monoclinic (P21/c) HfO2 with Ti on 6.25% of the cation sites, clamped to the polar phase's (111) plane at +1% biaxial strain, in its own lowest orientation, one quasi-random Hf30Ti2O64 cell by PBEsol (remark: not checked against measurements; the monoclinic phase is strongly distorted) → shortest axis of the pseudocubic unit cell 5.043 Å, intermediate axis length of the pseudocubic unit cell 5.154 Å, largest pseudocubic lattice parameter 5.405 Å
saddle-point configuration for an inward N hop at the Rh(111) surface, N areal density 1.8 × 10¹⁴ cm⁻², lowest-energy subsurface site no deeper than 2.15 Å ↔ lowest-energy site at 2.15–4.3 Å depth by rev-vdW-DF2 → maximum relaxation distance of any host atom 0.23 Å, E_strain(host) 1.32 eV
Si-terminated fluorite NiSi2(100) with a flat, clean surface, primitive surface cell by r2SCAN + Boltzmann transport (remark: this method missed its lab check on pure metals) → degree of diffuse electron scattering, 1 - p (0 when purely specular) 0.093, (ρ − ρ_bulk)·d per surface of a thick film 1.88 μΩ cm nm, diffuse scattering fraction 1 - p before relaxation (0 for specular scattering) 0.110, excess resistivity × film thickness per surface, thick-film limit, assuming completely diffuse surface scattering 20.18 μΩ cm nm
reaction Ir(Me-amd)(CO)2* → Ir(CH3NC(CH2)NCH3)(CO)2* + H* on Si-terminated IrSi(011) (axes b < a < c), Me-amd: N,N'-dimethylacetamidinate by RPBE//rev-vdW-DF2 (remark: this method puts whole depositions too far uphill) → reaction energy for separately adsorbed reactants and products 0.31 eV
aqueous cleavage of the Si-Si bond of SiH(OSiH3)2-SiH3 (a cluster model of silicon's native oxide) by water, associative mechanism in pure water, 3 extra explicit H2O, alternative to the lowest-energy path found by ωB97M-V/SMD//B3LYP-D4 (remark: this method missed its lab check) → Gibbs free energy of activation ΔG‡ at 25 °C for the greatest climb from the reactants or any previously reached minimum 100.8 kJ mol⁻¹
amorphous Ru35Al65, melt-quenched, atoms at rest by LDA + Kubo-Greenwood on PBEsol geometries (remark: the same calculation in r2SCAN missed its lab check on glasses; the true value may be far higher, owing to localization; one sample is partly crystalline; a learned potential made the glass) → residual resistivity ρ0 320 μΩ cm
gaseous AlH(OH), name: hydrido(hydroxo)aluminium by ωB97M-V without VV10//ωB97X-D3(BJ) (remark: not checked against measurements) → α_iso (static, electronic) 6.56 Å3
MoCl(ad) + H(ad) → Mo(ad) + HCl(ad) on Mo(321) by harmonic transition-state theory on optB88-vdW//rev-vdW-DF2 (remark: the same calculation in rev-vdW-DF2 missed its lab check on barriers; probably too high; only an estimate, as no saddle converged) → lg(kf/s⁻¹) at 200 °C, site-normalised, unit coverages -14.9, lg(kf/s⁻¹) at 300 °C, site-normalised, unit coverages -9.7, lg(kf/s⁻¹) at 400 °C, site-normalised, unit coverages -6.1